DFT results

HSE06 on r2SCAN geometries predicts that a Ga atom (bonded to 4 O; 1.92 Å from the defect) at an O vacancy (charge +2; the missing O was bonded to 1 In, 2 Ga and 1 Zn; nearest metals Ga at 1.9 Å, Ga at 2.0 Å, Zn at 2.1 Å, In at 2.5 Å and Zn at 3.7 Å) in a-InGaZnO₄ (low density, 5.24 g/cc) (remark: such values missed their lab check; a learned potential made the glass; includes a lasting rearrangement of the glass) has a ⁷¹Ga quadrupolar coupling constant C_Q of 12.0 MHz.